Simulation summary

Y2ZnTe4 (Pnma) by r2SCAN+rVV10 => density ρ 5.36 g/cm³, formation energy with respect to competing phases 40 meV atom⁻¹, atomization energy per atom 4.23 eV per atom
Zr3Tl2B4 (C2/m) by DFT (r2SCAN) => density ρ 9.07 g/cm³, formation energy with respect to competing phases 75 meV atom⁻¹, atomization energy per atom 5.79 eV per atom, density of states at the Fermi energy 0.37 per eV per atom
Cu<sub>4</sub>NaSb (F-43m, no. 216) by DFT-PBEsol => density ρ 7.58 g/cm³, density of states at the Fermi energy 0.08 per eV per atom
Hf2GaAsS2 (P-4m2, No. 115) by DFT (r2SCAN) => density ρ 9.04 g/cm³, formation energy with respect to competing phases 37 meV atom⁻¹, atomization energy per atom 5.34 eV per atom, density of states at the Fermi energy 0.12 per eV per atom